Computed values

Y3Zr3NiTe2 [P-62m]; r2SCAN meta-GGA; ε$_1$ at 633 nm: 2.5; imaginary part of the relative permittivity at 633 nm: 18
Mg$_2$Pd$_4$Cu$_2$B [I4/mmm]; r2SCAN meta-GGA; ε$_1$ at 633 nm: -7.4; imaginary part of the relative permittivity at 633 nm: 20
Mg$_2$ZrPt [Cmcm]; r2SCAN meta-GGA; ε$_1$ at 633 nm: -2.8; imaginary part of the relative permittivity at 633 nm: 13
Y$_2$Au$_4$GaAl$_3$ [P$\bar{4}$m2]; r2SCAN meta-GGA; ε$_1$ at 633 nm: -3.9; imaginary part of the relative permittivity at 633 nm: 12
Hf$_2$Pd$_2$Ge [P4/mbm]; r2SCAN meta-GGA; ε$_1$ at 633 nm: 3.1; imaginary part of the relative permittivity at 633 nm: 24
Li2Rh3B2 [Pbam]; r2SCAN meta-GGA; ε$_1$ at 633 nm: 3.3; imaginary part of the relative permittivity at 633 nm: 17
Ti$_2$Nb$_6$Rh [C2/m]; r2SCAN meta-GGA; ε$_1$ at 633 nm: -9.1; imaginary part of the relative permittivity at 633 nm: 30
ScHfZn$_4$ [F$\bar{4}$3m]; r2SCAN meta-GGA; ε$_1$ at 633 nm: -9.7; imaginary part of the relative permittivity at 633 nm: 16
Zn$_2$In$_3$Ga$_4$ [P$\bar{1}$]; r2SCAN meta-GGA; ε$_1$ at 633 nm: -27; imaginary part of the relative permittivity at 633 nm: 38
La$_2$Mg$_3$Cu$_2$Al [Cm]; r2SCAN meta-GGA; ε$_1$ at 633 nm: -8.3; imaginary part of the relative permittivity at 633 nm: 26
WC-type CrC [P-6m2]; r2SCAN meta-GGA; ε$_1$ at 633 nm: 17; imaginary part of the relative permittivity at 633 nm: 35
KRu2P2 [I4/mmm]; r2SCAN meta-GGA; ε$_1$ at 633 nm: 7.2; imaginary part of the relative permittivity at 633 nm: 7.1
Sn$_3$Te$_2$S [Immm]; r²SCAN+rVV10; ε$_1$ at 633 nm: -1.1; imaginary part of the relative permittivity at 633 nm: 51
Ba$_3$Ir$_4$Ge$_4$ [I$\bar{4}$3m]; r2SCAN meta-GGA; ε$_1$ at 633 nm: 5.6; imaginary part of the relative permittivity at 633 nm: 14
Mg5Au6In [Immm]; r2SCAN meta-GGA; ε$_1$ at 633 nm: -32; imaginary part of the relative permittivity at 633 nm: 17
Sc$_3$Ru$_2$ [I4/mmm]; r2SCAN meta-GGA; ε$_1$ at 633 nm: 0.36; imaginary part of the relative permittivity at 633 nm: 17